Calculated properties

zircon-type ScPO4 (100) with a Rh (001) overlayer
functional: r²SCAN+rVV10
remark: this method failed a lab check: a work of adhesion's change between two substrates
work of separation W_sep: 0.920 J/m²
work of adhesion (capped at twice the metal surface energy): 0.919 J/m²
angle of contact: 135 degrees

Fm-3m TaN(100) on P4/nmm Ba2OTe(001)
functional: r²SCAN+rVV10 with HSE06 band edges
remark: this method failed a lab check: a barrier's change between two metals on one substrate
Φ_Bn: -0.0155 eV
Φ_Bp: 2.43 eV

Fm-3m Au(111) on I41/a CaWO4(101), fit 2
functional: r²SCAN+rVV10
remark: this method failed a lab check: work of separation
work of separation W_sep: 0.576 J/m²

BaS (100) deposited on Y2SiO5 (10-1)
functional: r²SCAN+rVV10 with HSE06 band edges
valence band step from Y2SiO5 to BaS: 1.99 eV
conduction band step from Y2SiO5 to BaS: -1.51 eV

monoclinic Ge2 O7 Si2 in C2, monoclinic
functional: HSE06
calculated band gap: 4.5 eV

GaSb (100) covered by WC (10-10)
functional: r²SCAN+rVV10 with HSE06 band edges
remark: this method failed a lab check: a barrier's change between two metals on one substrate
Φ_Bn: 0.584 eV
Φ_Bp: 0.0299 eV

Si/Si0.6875Ge0.1875Sn0.125 heterojunction, strained to Ge0.99Sn0.01 (001)
functional: HSE06 + spin-orbit coupling
conduction band step from Si to Si0.6875Ge0.1875Sn0.125: 0.436 eV
valence band step from Si0.6875Ge0.1875Sn0.125 to Si: -0.186 eV
calculated energy gap of Si: 0.442 eV
calculated energy gap of Si0.6875Ge0.1875Sn0.125: 0.693 eV

Ni(001) on Mg2SiO4(100) (olivine structure)
functional: r²SCAN+rVV10
remark: this method failed a lab check: a work of adhesion's change between two substrates
work of separation W_sep: 1.23 J/m²
work of adhesion (capped at twice the metal surface energy): 1.23 J/m²
angle of contact: 125 degrees

LiCl (100) deposited on PtS (110), coincidence cell 3
functional: r²SCAN+rVV10 with HSE06 band edges
valence band step from PtS to LiCl: -3.11 eV
conduction band step from PtS to LiCl: 3.22 eV

Ir/CdSe (0001) Schottky contact
functional: r²SCAN with HSE06 band edges
remark: this method failed a lab check: a barrier's change between two contacts on one III–V crystal; this method failed a lab check: a barrier's change between two nitrides or other such compounds on Si or Ge
Φ_Bn: 0.111 eV
Φ_Bp: 1.30 eV

trigonal GeO2 (10-10) covered by tetragonal MoO2 (101)
functional: r²SCAN+rVV10 with HSE06 band edges
remark: this method failed a lab check: a barrier's change between two metals on one substrate
Φ_Bn: 0.564 eV
Φ_Bp: 4.87 eV

LiPb (10-11) on top of NaCl (100)
functional: r²SCAN+rVV10
remark: this method failed a lab check: work of separation
work of separation W_sep: 0.271 J/m²

orthorhombic Co3 La2 Si5 in Ibam, orthorhombic
functional: r2SCAN
relative mass increase Δm/m_0 for the first Cu uptake step: 7.1 %

In0.0625Al0.4375Ga0.5N/AlN heterojunction, strained to AlN (0001)
functional: HSE06 + spin-orbit coupling
conduction band step from In0.0625Al0.4375Ga0.5N to AlN: 1.13 eV
calculated energy gap of In0.0625Al0.4375Ga0.5N: 3.94 eV
calculated energy gap of AlN: 5.64 eV

Ta3Al2C (100) on top of AgYTe2 (001)
functional: r²SCAN+rVV10
remark: this method failed a lab check: work of separation
work of separation W_sep: 1.88 J/m²

YAlO3 (100) deposited on La2Hf2O7 (110), coincidence cell 2
functional: r²SCAN+rVV10 with HSE06 band edges
valence band step from La2Hf2O7 to YAlO3: -0.858 eV
conduction band step from La2Hf2O7 to YAlO3: 0.594 eV

tetragonal Al2 Hg2 Ni4 Zn1 in I4/mmm, tetragonal
functional: r2SCAN
net magnetic moment μ: 0.0 μB per atom

cubic ZnS (110) deposited on LiC (112), coincidence cell 2
functional: r²SCAN+rVV10 with HSE06 band edges
valence band step from LiC to ZnS: 1.28 eV
conduction band step from LiC to ZnS: 0.0398 eV

WSe2/PtSe2 vdW heterojunction
functional: HSE06 with r²SCAN's spin-orbit shift
calculated energy gap of PtSe2: 1.74 eV
calculated energy gap of WSe2: 1.72 eV

R-3 CaSnO3(10-14) on I41/a BaWO4(001)
functional: r²SCAN+rVV10 with HSE06 band edges
valence band step from BaWO4 to CaSnO3: 0.593 eV
conduction band step from BaWO4 to CaSnO3: -0.820 eV

tetragonal Ga1 N4 Ta1 Zn2 in I-42m, tetragonal
functional: DD-RSH-CAM with spin-orbit coupling
calculated band gap: 3.9 eV

Fm-3m Au(111) on Aea2 Si2CN4(100)
functional: r²SCAN+rVV10
remark: this method failed a lab check: work of separation
work of separation W_sep: 0.849 J/m²

LaMg3 (100) on top of CaO (100), coincidence cell 2
functional: r²SCAN+rVV10
shortest film–substrate distance: 2.08 Å
interface dipole barrier: 2.12 eV

Li2Te (111) covered by Ru (0001)
functional: r²SCAN+rVV10 with HSE06 band edges
remark: this method failed a lab check: a barrier's change between two metals on one substrate
Φ_Bn: 0.625 eV
Φ_Bp: 2.29 eV

MgO (100) covered by Sn (110), coincidence cell 2
functional: r²SCAN+rVV10 with HSE06 band edges
remark: this method failed a lab check: a barrier's change between two metals on one substrate
Φ_Bn: 4.24 eV
Φ_Bp: 2.46 eV

trigonal Mg2 N2 Ta1 in P-3m1, trigonal
functional: vdW-DF-cx
average volume per atom: 12 A^3/atom

TaS2 contact to single-layer SnS2
functional: r²SCAN+rVV10
unrelaxed interfacial cleavage energy: 0.242 J/m²
interlayer distance: 3.31 Å
contact work function: 6.13 eV
sheet-induced vacuum level shift: -0.0962 eV

KMgF3 (100) on top of LiBr (100)
functional: r²SCAN+rVV10
work of separation W_sep: 0.470 J/m²
shortest film–substrate distance: 2.83 Å
interface dipole barrier: -0.0548 eV

tetragonal Fe3 Mn2 Si1 in P4/nmm, tetragonal
functional: r2SCAN
modulus of elasticity in shear: 76 GPa
modulus of elasticity: 192 GPa

Hf(0001) on SrHfO3(001) (orthorhombic perovskite structure)
functional: r²SCAN+rVV10
remark: this method failed a lab check: a work of adhesion's change between two substrates
work of separation W_sep: 2.16 J/m²
work of adhesion (capped at twice the metal surface energy): 2.16 J/m²
angle of contact: 90.0 degrees

tetragonal Al1 Fe1 Na2 O4 in P41, tetragonal
functional: r²SCANh
E_f: -2.3 eV per atom

Fm-3m Pt(110) on Cmc21 Ge2ON2(110)
functional: r²SCAN+rVV10
shortest film–substrate distance: 1.99 Å
interface dipole barrier: -0.180 eV